DFT results

r2SCAN+rVV10 run on (101)-oriented alpha-cristobalite SiO2 with 4.9 Q3 Si-OH surface sites per nm², band of the antisymmetric N-C stretch of CH3 bonded to N (mixed with the rock of CH3 bonded to N; bend of OH bonded to Si; the lower in wavenumber of 2 such; one mode per cell) at the reacting site before the step O-Hf(C5H5)(NMe2)2* → O-HfH(C5H5)(NMe2)* + MeN=CH2 (earlier: HfCp(NMe2)3 binds at O-H and loses NMe2 as HNMe2), 1.6 nm² cell finished: d_avg of the bonds involved in the stretching mode = 1.462 angstrom, Cartesian interatomic force constant along the bond = 19.1 eV/Å², relative contribution of the named vibration to the band = 34 %
r2SCAN+rVV10 run on clean Si(001)-(2×1) surface, band of the Si-H stretch of SiH bonded to Ge and two Si (one mode per cell) at the reacting site after the step SiH2Cl2(g) → SiHCl2* + H* (at the two atoms of one dimer (bare Si and bare Ge)), 2.4 nm² cell (remark: the product may have lower forms) finished: d_avg of the bonds involved in the stretching mode = 1.491 angstrom, Cartesian interatomic force constant along the bond = 16.3 eV/Å²